Computed values

MS-PBEl run on CuNiAl4Ru4 (space group P4/m) finished: formation energy = -0.50 eV/atom
r2SCAN meta-GGA run on Zr2NbAu (110) surface (space group P4/mmm), slab thickness = 4.8 Å finished: work function = 3.96 eV